Simulation summary

| compound | symmetry | system | functional | result |
|---|---|---|---|---|
| ordered MoTa₀.₅Nb₀.₅C₂ | Pmm2, #25 | - | r²SCAN | E_form -0.3 eV atom⁻¹ |
| KLiTe | P6₃/mmc, #194 | - | PET-OMAD-S (machine-learned potential) | elastic stiffness constant C44 13.31 GPa; polycrystalline Poisson's ratio ν (Hill average) 0.193; longitudinal sound speed in the polycrystalline material 3.265 km s⁻¹; polycrystalline transverse sound velocity 2.014 km s⁻¹; Θ_D (elastic) 212.3 K |
| inverse perovskite InNTi₃ | - | +2% biaxial strain in the (001) plane | GGA-PBEsol | strain energy per atom 4.499 meV atom⁻¹; average of the two in-plane principal stresses (tension taken as positive) 3.112 GPa |
| Al₂As₂InN | Cm, #8 | - | revTPSS | electronic DOS in a window of about ±0.2 eV centered on the Fermi energy 0.069 states/eV per atom |
| CsKMgSe₂ | I4̄m2, #119 | - | HSE | threshold energy for strong absorption (10 per micrometer) 3.501 eV; R(589 nm) 13.18 %; n at 589 nm 2.140; imaginary part of the refractive index at 589 nm 0.000; n at 193 nm 1.474; imaginary part of the refractive index at 193 nm 1.519 |
| AgSbSr₂ | R3̄m, #166 | - | HSE | V/N 32 Å³/atom |
| Cr₅Ga₂Zr | P4̄m2, #115 | - | HSE | electronic DOS in a window of about ±0.2 eV centered on the Fermi energy 0.487 states/eV per atom |
| Sc3InN4 | Pmmm | +1.2% biaxial strain in the (010) plane | r²SCAN | a-axis length 3.263 Å; cell length b 4.520 Å; cell length c 6.494 Å; theoretical density 5.301 g cm⁻³; average nearest-neighbour interatomic distance 2.257 Å; minimum first-shell coordination distance d_min of Sc 2.252 Å |
| Al₂Ga₃N₄P | Imm2, #44 | - | AM05 | V/N 13 Å³/atom |
| 1T-MoTe₂ | - | - | rVV10 | electronic DOS in a window of about ±0.2 eV centered on the Fermi energy 0.447 states/eV per atom; average Fermi velocity 3.115 10⁵ m/s; ΔE relative to 2H 168.9 meV atom⁻¹ |
| ordered GaAs₀.₅Sb₀.₅ | P4̄m2, #115 | +0.75% biaxial strain in the (001) plane | GGA-PBEsol | min. optical phonon freq. at Γ (imag. as negative) 46.02 1/cm; lattice thermal conductivity at 300 K, averaged over x, y and z 17.04 W/(m·K); κ_lat ⊥ c at 300 K 18.02 W/(m·K); κ_L,c(300 K) 15.06 W/(m·K); lattice thermal conductivity (κ_xx + κ_yy + κ_zz)/3 at 300 K with one isotope per element 17.32 W/(m·K) |
| cubic spinel CdIn₂O₄ | - | +2% biaxial strain in the (110) plane, other dimensions held | HSE | calculated E_g^dir 2.399 eV |